r²SCAN predicts that Pt2CoAl in P4/mmm has a formation energy of -0.65 eV atom⁻¹.
a learned potential, on a structure that the potential relaxed and DFT didn't gives MnTi2O6 in Fddd a V$_{MLIP}$ (MLIP-relaxed geometry, not DFT-relaxed) of 10.87 Å^3/atom, an energy of formation ΔE$_f$ from a machine-learned interatomic potential at the geometry optimized with that potential rather than DFT of -2.736 eV atom⁻¹ and an energy relative to competing phases from a machine-learning potential, on a geometry optimized with the potential but not with DFT of 51 meV per atom.
r2SCAN+rVV10 predicts that the (331) facet of Heusler Fe$_2$SnTi in Fm$\bar{3}$m has an electron work function of 4.16 eV.
r²SCAN predicts that Ac$_2$GaO$_6$Sc in R$\bar{3}$ has a calculated bandgap of 5.19 eV.